crystal	system	method	remark	result
amorphous InGaZnO4	reaction Ga-O + H2 → Ga-H + H-O of one molecule with one Ga-O bond, at one 1.86 Å bond picked as typical, with the attacked Ga bonded to 4 O, and the leaving O to 2 Ga, 1 Zn and 1 In at angles of 83°, 98° and 116° to the bond, with the molecule beside it, before it reacts	r2SCAN+rVV10	a learned potential made the glass	Bader charge on the attacked Ga atom 1.88 e; net Bader charge on the departing O -1.29 e; Bader charge of the molecule's attacking hydrogen 0.01 e; net Bader charge on the transferring H -0.02 e
non-crystalline Ga<sub>2</sub>O<sub>3</sub>	reaction Ga-O + H2O → Ga-OH + H-O of one molecule with one Ga-O bond, at one 1.89 Å bond picked for a low transition state, with the attacked Ga bonded to 5 O, and the leaving O to 3 Ga at angles of 103° and 118° to the bond, at the transition state	r2SCAN+rVV10	a learned potential made the glass	Bader charge on the attacked Ga atom 1.96 e; net Bader charge on the departing O -1.26 e; Bader charge q of the O from the incoming molecule -1.30 e; net Bader charge on the transferring H 0.65 e